Calculated properties

1. HfVS4 (Pc): hybrid DFT (HSE06) largest spin moment on one atom 1.375 μB